Calculated properties

At the r²SCAN level, ScPd2Ga on N-terminated diamond(001) shows an interface energy of 3.03 J/m².
According to r²SCAN, La3Sn7 on GaAs(001) has an interface energy of -0.10 J/m².
According to r²SCAN, AuGa2 on Ge(001) has an interface energy of 0.64 J/m².
At the r²SCAN level, NbB/Ga2AsSb(110) shows an interface energy of 1.44 J/m².
According to r²SCAN, Y/3C-SiC(100) has an interface energy of 0.76 J/m².
According to r²SCAN, Sr/CdSe(0001) has an interface energy of -3.84 J/m².
At the r²SCAN level, CuSe2/InAlAs2(001) shows an interface energy of -0.37 J/m².
According to r²SCAN, PdCoO2/BeTe(001) has an interface energy of -3.17 J/m².
According to r²SCAN, TaPd3/Si(110) has an interface energy of 0.12 J/m².
At the r²SCAN level, WC on Ge(111) shows an interface energy of 2.56 J/m².
According to r²SCAN, Ti2Cu3/GaAs(100) has an interface energy of -0.10 J/m².
At the r²SCAN level, Lu5Si3 on Si(001), with segregated Mo shows an interface energy of 0.78 J/m².
At the r²SCAN level, ScGa/SiGe(100) shows an interface energy of -0.38 J/m².
According to r²SCAN, Nb/AlAs(110) has an interface energy of 0.61 J/m².
At the r²SCAN level, LaPd5/Si(110) shows an interface energy of -0.99 J/m².
According to r²SCAN, HfNi2Ga on In2AsP(001) has an interface energy of 0.40 J/m².
According to r²SCAN, Nb3Pt on 3C-SiC(001) has an interface energy of 1.99 J/m².
According to r²SCAN, Au2Ga on ZnO(0001) has an interface energy of 0.51 J/m².
At the r²SCAN level, MgEr on AlN(0001) shows an interface energy of 1.05 J/m².
At the r²SCAN level, ScZn12/GaP(110) shows an interface energy of 0.70 J/m².
At the r²SCAN level, VP/AlN(0001) shows an interface energy of 2.08 J/m².
According to r²SCAN, VPd2 on 4H-SiC(0001) has an interface energy of 1.15 J/m².
According to r²SCAN, HfN/Si(111) has an interface energy of 1.30 J/m².
According to r²SCAN, LaS on Si(001) has an interface energy of 1.05 J/m².